DFT results

BaPd₂P₂ [P4/mmm], r2SCAN structure by r²SCAN + Boltzmann transport with a constant mean free path (remark: this method missed its lab check; so anisotropic that a polycrystal's value can lie far from the mean) => initial slope dρ_H/dB of the ordinary Hall resistivity for B ∥ a at 295 K (negative if electron-like) 3.31 ×10⁻¹⁰ m³/C, 295 K low-field ordinary Hall coefficient (B along c, electrons negative, holes positive) -1.32 ×10⁻¹⁰ m³/C, direction-averaged ordinary low-field Hall coefficient RH at 295 K (negative for electrons) 1.77 ×10⁻¹⁰ m³/C
RbAg₅Se₃ [P4/nbm], r2SCAN structure by PBEsol + Boltzmann transport with a constant relaxation time (remark: the same calculation in r2SCAN missed its lab check on Hall coefficients for a constant mean free path; its Fermi surface is small, so slight doping could change this greatly; a component's sign depends on the scattering that is assumed; so anisotropic that a polycrystal's value can lie far from the mean) => initial slope dρ_H/dB of the ordinary Hall resistivity for B ∥ a at 295 K (negative if electron-like) -163 ×10⁻¹⁰ m³/C, 295 K low-field ordinary Hall coefficient (B along c, electrons negative, holes positive) -114 ×10⁻¹⁰ m³/C, direction-averaged ordinary low-field Hall coefficient RH at 295 K (negative for electrons) -147 ×10⁻¹⁰ m³/C
HfRhSn [P-62c], r2SCAN structure by HSE06 + Boltzmann transport with a constant mean free path (remark: the same calculation in r2SCAN missed its lab check; so anisotropic that a polycrystal's value can lie far from the mean) => initial slope dρ_H/dB of the ordinary Hall resistivity for B ∥ a at 295 K (negative if electron-like) -3.88 ×10⁻¹⁰ m³/C, 295 K low-field ordinary Hall coefficient (B along c, electrons negative, holes positive) -33.6 ×10⁻¹⁰ m³/C, direction-averaged ordinary low-field Hall coefficient RH at 295 K (negative for electrons) -13.8 ×10⁻¹⁰ m³/C
Lu₂Ni₁₂P₇ [P-6], r2SCAN structure by PBEsol + Boltzmann transport with a constant relaxation time (remark: the same calculation in r2SCAN missed its lab check on Hall coefficients for a constant mean free path; a component's sign depends on the scattering that is assumed; so anisotropic that a polycrystal's value can lie far from the mean) => initial slope dρ_H/dB of the ordinary Hall resistivity for B ∥ a at 295 K (negative if electron-like) 0.448 ×10⁻¹⁰ m³/C, 295 K low-field ordinary Hall coefficient (B along c, electrons negative, holes positive) 2.69 ×10⁻¹⁰ m³/C, direction-averaged ordinary low-field Hall coefficient RH at 295 K (negative for electrons) 1.19 ×10⁻¹⁰ m³/C
La2NiGa10 [I4/mmm], r2SCAN structure by r²SCAN+SOC + Boltzmann transport with a constant relaxation time (remark: the same calculation in r2SCAN missed its lab check on Hall coefficients for a constant mean free path; a component's sign depends on the scattering that is assumed; so anisotropic that a polycrystal's value can lie far from the mean) => initial slope dρ_H/dB of the ordinary Hall resistivity for B ∥ a at 295 K (negative if electron-like) 13.9 ×10⁻¹⁰ m³/C, 295 K low-field ordinary Hall coefficient (B along c, electrons negative, holes positive) 5.03 ×10⁻¹⁰ m³/C, direction-averaged ordinary low-field Hall coefficient RH at 295 K (negative for electrons) 10.9 ×10⁻¹⁰ m³/C
L21 YPd₂In, r2SCAN structure by r²SCAN + Boltzmann transport with a constant mean free path (remark: this method missed its lab check; the lattice has imaginary phonons at 295 K in one or more functionals; the mean Hall coefficient's sign depends on the scattering that is assumed) => normal Hall coefficient at 295 K (low field, negative for n-type conduction) 0.930 ×10⁻¹⁰ m³/C
LaPdPb [P-62m], r2SCAN structure by r²SCAN + Boltzmann transport with a constant relaxation time (remark: this method missed its lab check on Hall coefficients for a constant mean free path; so anisotropic that a polycrystal's value can lie far from the mean) => initial slope dρ_H/dB of the ordinary Hall resistivity for B ∥ a at 295 K (negative if electron-like) 3.87 ×10⁻¹⁰ m³/C, 295 K low-field ordinary Hall coefficient (B along c, electrons negative, holes positive) -15.1 ×10⁻¹⁰ m³/C, direction-averaged ordinary low-field Hall coefficient RH at 295 K (negative for electrons) -2.46 ×10⁻¹⁰ m³/C
BaAl₂Si₂ [Pnma], r2SCAN structure, axes b < a < c by r²SCAN + Boltzmann transport with a constant relaxation time (remark: this method missed its lab check on Hall coefficients for a constant mean free path; its Fermi surface is small, so slight doping could change this greatly; the mean Hall coefficient's sign depends on the scattering that is assumed; so anisotropic that a polycrystal's value can lie far from the mean) => initial slope dρ_H/dB of the ordinary Hall resistivity for B ∥ a at 295 K (negative if electron-like) -4.59 ×10⁻¹⁰ m³/C, ordinary Hall coefficient R0 at 295 K in a weak field parallel to b (negative for electron-like carriers) -10.7 ×10⁻¹⁰ m³/C, 295 K low-field ordinary Hall coefficient (B along c, electrons negative, holes positive) -60.1 ×10⁻¹⁰ m³/C, direction-averaged ordinary low-field Hall coefficient RH at 295 K (negative for electrons) -25.1 ×10⁻¹⁰ m³/C
9R lithium [R-3m], r2SCAN structure by LAK + Boltzmann transport with a constant mean free path (remark: the same calculation in r2SCAN missed its lab check) => initial slope dρ_H/dB of the ordinary Hall resistivity for B ∥ a at 295 K (negative if electron-like) -1.08 ×10⁻¹⁰ m³/C, 295 K low-field ordinary Hall coefficient (B along c, electrons negative, holes positive) -0.708 ×10⁻¹⁰ m³/C, direction-averaged ordinary low-field Hall coefficient RH at 295 K (negative for electrons) -0.955 ×10⁻¹⁰ m³/C
Sr₂Au₆Ga₃ [R-3c], r2SCAN structure by LAK + Boltzmann transport with a constant relaxation time (remark: the same calculation in r2SCAN missed its lab check on Hall coefficients for a constant mean free path) => initial slope dρ_H/dB of the ordinary Hall resistivity for B ∥ a at 295 K (negative if electron-like) -13.5 ×10⁻¹⁰ m³/C, 295 K low-field ordinary Hall coefficient (B along c, electrons negative, holes positive) -4.48 ×10⁻¹⁰ m³/C, direction-averaged ordinary low-field Hall coefficient RH at 295 K (negative for electrons) -10.5 ×10⁻¹⁰ m³/C
LiRuIn₂ [Fm-3m], r2SCAN structure by PBEsol + Boltzmann transport with a constant mean free path (remark: the same calculation in r2SCAN missed its lab check; the mean Hall coefficient's sign depends on the scattering that is assumed) => normal Hall coefficient at 295 K (low field, negative for n-type conduction) -0.564 ×10⁻¹⁰ m³/C
half-Heusler MgNiSb, r2SCAN structure by HSE06 + Boltzmann transport with a constant mean free path (remark: the same calculation in r2SCAN missed its lab check) => normal Hall coefficient at 295 K (low field, negative for n-type conduction) 2.12 ×10⁻¹⁰ m³/C
CsGa₇ [R-3m], r2SCAN structure by r²SCAN + Boltzmann transport with a constant mean free path (remark: this method missed its lab check; a component's sign depends on the scattering that is assumed; so anisotropic that a polycrystal's value can lie far from the mean) => initial slope dρ_H/dB of the ordinary Hall resistivity for B ∥ a at 295 K (negative if electron-like) -75.9 ×10⁻¹⁰ m³/C, 295 K low-field ordinary Hall coefficient (B along c, electrons negative, holes positive) -14.0 ×10⁻¹⁰ m³/C, direction-averaged ordinary low-field Hall coefficient RH at 295 K (negative for electrons) -55.2 ×10⁻¹⁰ m³/C
SrPd₂Si₂ [I4/mmm], r2SCAN structure by r²SCAN + Boltzmann transport with a constant mean free path (remark: this method missed its lab check; a component's sign depends on the scattering that is assumed; the bands' parts of the mean Hall coefficient nearly cancel, so unequal scattering could change even its sign) => initial slope dρ_H/dB of the ordinary Hall resistivity for B ∥ a at 295 K (negative if electron-like) 0.263 ×10⁻¹⁰ m³/C, 295 K low-field ordinary Hall coefficient (B along c, electrons negative, holes positive) 0.625 ×10⁻¹⁰ m³/C, direction-averaged ordinary low-field Hall coefficient RH at 295 K (negative for electrons) 0.383 ×10⁻¹⁰ m³/C
IrCuAl₂ [Cmme], r2SCAN structure, axes a < c < b by r²SCAN + Boltzmann transport with a constant mean free path (remark: this method missed its lab check; a component's sign depends on the scattering that is assumed; the bands' parts of the mean Hall coefficient nearly cancel, so unequal scattering could change even its sign; so anisotropic that a polycrystal's value can lie far from the mean) => initial slope dρ_H/dB of the ordinary Hall resistivity for B ∥ a at 295 K (negative if electron-like) 14.8 ×10⁻¹⁰ m³/C, ordinary Hall coefficient R0 at 295 K in a weak field parallel to b (negative for electron-like carriers) 16.6 ×10⁻¹⁰ m³/C, 295 K low-field ordinary Hall coefficient (B along c, electrons negative, holes positive) -21.5 ×10⁻¹⁰ m³/C, direction-averaged ordinary low-field Hall coefficient RH at 295 K (negative for electrons) 3.29 ×10⁻¹⁰ m³/C
La₄Si₄I₃ [C2/m], r2SCAN structure, axes b < c < a by r²SCAN+SOC + Boltzmann transport with a constant mean free path (remark: the same calculation in r2SCAN missed its lab check; without dispersion, so weakly bound layers or chains may lie too far apart; may not be converged; so anisotropic that a polycrystal's value can lie far from the mean; numerically unsure, as it hardly conducts in one direction) => direction-averaged ordinary low-field Hall coefficient RH at 295 K (negative for electrons) -8.65 ×10⁻¹⁰ m³/C
MoCo₂B₄ [Immm], r2SCAN structure, axes a < b < c by PBEsol + Boltzmann transport with a constant mean free path (remark: the same calculation in r2SCAN missed its lab check; a component's sign depends on the scattering that is assumed) => initial slope dρ_H/dB of the ordinary Hall resistivity for B ∥ a at 295 K (negative if electron-like) -1.15 ×10⁻¹⁰ m³/C, ordinary Hall coefficient R0 at 295 K in a weak field parallel to b (negative for electron-like carriers) -1.85 ×10⁻¹⁰ m³/C, 295 K low-field ordinary Hall coefficient (B along c, electrons negative, holes positive) -1.09 ×10⁻¹⁰ m³/C, direction-averaged ordinary low-field Hall coefficient RH at 295 K (negative for electrons) -1.36 ×10⁻¹⁰ m³/C
LaAuAl3 [I4mm], r2SCAN structure by r²SCAN+SOC + Boltzmann transport with a constant mean free path (remark: the same calculation in r2SCAN missed its lab check) => initial slope dρ_H/dB of the ordinary Hall resistivity for B ∥ a at 295 K (negative if electron-like) 3.33 ×10⁻¹⁰ m³/C, 295 K low-field ordinary Hall coefficient (B along c, electrons negative, holes positive) 3.08 ×10⁻¹⁰ m³/C, direction-averaged ordinary low-field Hall coefficient RH at 295 K (negative for electrons) 3.25 ×10⁻¹⁰ m³/C
half-Heusler MgAuSn [F-43m], r2SCAN structure by r²SCAN+SOC + Boltzmann transport with a constant relaxation time (remark: the same calculation in r2SCAN missed its lab check on Hall coefficients for a constant mean free path) => normal Hall coefficient at 295 K (low field, negative for n-type conduction) 2.16 ×10⁻¹⁰ m³/C
La₃Pd₄Ge₄ [Immm], r2SCAN structure, axes a < b < c by LAK + Boltzmann transport with a constant relaxation time (remark: the same calculation in r2SCAN missed its lab check on Hall coefficients for a constant mean free path; so anisotropic that a polycrystal's value can lie far from the mean) => initial slope dρ_H/dB of the ordinary Hall resistivity for B ∥ a at 295 K (negative if electron-like) 3.65 ×10⁻¹⁰ m³/C, ordinary Hall coefficient R0 at 295 K in a weak field parallel to b (negative for electron-like carriers) 4.37 ×10⁻¹⁰ m³/C, 295 K low-field ordinary Hall coefficient (B along c, electrons negative, holes positive) -1.36 ×10⁻¹⁰ m³/C, direction-averaged ordinary low-field Hall coefficient RH at 295 K (negative for electrons) 2.22 ×10⁻¹⁰ m³/C
Ni₂TiIn [Fm-3m], r2SCAN structure by r²SCAN + Boltzmann transport with a constant mean free path (remark: this method missed its lab check; the lattice has imaginary phonons at 295 K in one or more functionals; the mean Hall coefficient's sign depends on the scattering that is assumed; the bands' parts of the mean Hall coefficient nearly cancel, so unequal scattering could change even its sign) => normal Hall coefficient at 295 K (low field, negative for n-type conduction) -0.021 ×10⁻¹⁰ m³/C
Li2PdGa [F-43m], r2SCAN structure by r²SCAN + Boltzmann transport with a constant mean free path (remark: this method missed its lab check; the mean Hall coefficient's sign depends on the scattering that is assumed; the bands' parts of the mean Hall coefficient nearly cancel, so unequal scattering could change even its sign) => normal Hall coefficient at 295 K (low field, negative for n-type conduction) -0.071 ×10⁻¹⁰ m³/C
γ-zirconium monohydride [P4₂/mmc], r2SCAN structure by HSE06 + Boltzmann transport with a constant mean free path (remark: the same calculation in r2SCAN missed its lab check; the mean Hall coefficient's sign depends on the scattering that is assumed; so anisotropic that a polycrystal's value can lie far from the mean) => initial slope dρ_H/dB of the ordinary Hall resistivity for B ∥ a at 295 K (negative if electron-like) -0.694 ×10⁻¹⁰ m³/C, 295 K low-field ordinary Hall coefficient (B along c, electrons negative, holes positive) -1.10 ×10⁻¹⁰ m³/C, direction-averaged ordinary low-field Hall coefficient RH at 295 K (negative for electrons) -0.830 ×10⁻¹⁰ m³/C
NbPt₃ [P2₁/m], r2SCAN structure, axes a < b < c by HSE06 + Boltzmann transport with a constant mean free path (remark: the same calculation in r2SCAN missed its lab check; the mean Hall coefficient's sign depends on the scattering that is assumed; so anisotropic that a polycrystal's value can lie far from the mean) => direction-averaged ordinary low-field Hall coefficient RH at 295 K (negative for electrons) -4.45 ×10⁻¹⁰ m³/C
ZrCu4Ag [F-43m], r2SCAN structure by r²SCAN + Boltzmann transport with a constant mean free path (remark: this method missed its lab check; the mean Hall coefficient's sign depends on the scattering that is assumed) => normal Hall coefficient at 295 K (low field, negative for n-type conduction) 0.720 ×10⁻¹⁰ m³/C
rock-salt SnP [Fm-3m] by RPBE + Boltzmann transport with electron-phonon scattering (remark: the same calculation in r2SCAN missed its lab check on Hall coefficients for a constant mean free path) => normal Hall coefficient at 295 K (low field, negative for n-type conduction) -2.27 ×10⁻¹⁰ m³/C, lattice-scattering-limited Hall mobility at 295 K 21 cm² V⁻¹ s⁻¹
BaIr₂Si₂ [P2₁/c], r2SCAN structure, axes b < c < a by HSE06 + Boltzmann transport with a constant relaxation time (remark: the same calculation in r2SCAN missed its lab check on Hall coefficients for a constant mean free path; so anisotropic that a polycrystal's value can lie far from the mean) => direction-averaged ordinary low-field Hall coefficient RH at 295 K (negative for electrons) 2.72 ×10⁻¹⁰ m³/C
D019 WIr3 [P63/mmc], r2SCAN structure by r²SCAN + Boltzmann transport with a constant relaxation time (remark: this method missed its lab check on Hall coefficients for a constant mean free path; a component's sign depends on the scattering that is assumed) => initial slope dρ_H/dB of the ordinary Hall resistivity for B ∥ a at 295 K (negative if electron-like) 1.30 ×10⁻¹⁰ m³/C, 295 K low-field ordinary Hall coefficient (B along c, electrons negative, holes positive) 5.13 ×10⁻¹⁰ m³/C, direction-averaged ordinary low-field Hall coefficient RH at 295 K (negative for electrons) 2.58 ×10⁻¹⁰ m³/C
TiAs2-type hafnium diantimonide, r2SCAN structure, axes c < a < b by r²SCAN+SOC + Boltzmann transport with a constant mean free path (remark: the same calculation in r2SCAN missed its lab check; the mean Hall coefficient's sign depends on the scattering that is assumed; so anisotropic that a polycrystal's value can lie far from the mean) => initial slope dρ_H/dB of the ordinary Hall resistivity for B ∥ a at 295 K (negative if electron-like) 43.3 ×10⁻¹⁰ m³/C, ordinary Hall coefficient R0 at 295 K in a weak field parallel to b (negative for electron-like carriers) 20.0 ×10⁻¹⁰ m³/C, 295 K low-field ordinary Hall coefficient (B along c, electrons negative, holes positive) -27.9 ×10⁻¹⁰ m³/C, direction-averaged ordinary low-field Hall coefficient RH at 295 K (negative for electrons) 11.8 ×10⁻¹⁰ m³/C
Heusler Pd₂ScAl [Fm-3m], r2SCAN structure by HSE06 + Boltzmann transport with a constant mean free path (remark: the same calculation in r2SCAN missed its lab check; the lattice has imaginary phonons at 295 K in one or more functionals) => normal Hall coefficient at 295 K (low field, negative for n-type conduction) 1.21 ×10⁻¹⁰ m³/C
Rh₅Si₃ [Pbam], r2SCAN structure, axes c < a < b by r²SCAN + Boltzmann transport with a constant relaxation time (remark: this method missed its lab check on Hall coefficients for a constant mean free path) => initial slope dρ_H/dB of the ordinary Hall resistivity for B ∥ a at 295 K (negative if electron-like) 1.13 ×10⁻¹⁰ m³/C, ordinary Hall coefficient R0 at 295 K in a weak field parallel to b (negative for electron-like carriers) 1.83 ×10⁻¹⁰ m³/C, 295 K low-field ordinary Hall coefficient (B along c, electrons negative, holes positive) 0.046 ×10⁻¹⁰ m³/C, direction-averaged ordinary low-field Hall coefficient RH at 295 K (negative for electrons) 1.00 ×10⁻¹⁰ m³/C
Pt₅SnP [P4/mmm], r2SCAN structure by HSE06 + Boltzmann transport with a constant mean free path (remark: the same calculation in r2SCAN missed its lab check; the lattice has imaginary phonons at 295 K in one or more functionals; a component's sign depends on the scattering that is assumed) => initial slope dρ_H/dB of the ordinary Hall resistivity for B ∥ a at 295 K (negative if electron-like) -1.28 ×10⁻¹⁰ m³/C, 295 K low-field ordinary Hall coefficient (B along c, electrons negative, holes positive) -4.43 ×10⁻¹⁰ m³/C, direction-averaged ordinary low-field Hall coefficient RH at 295 K (negative for electrons) -2.33 ×10⁻¹⁰ m³/C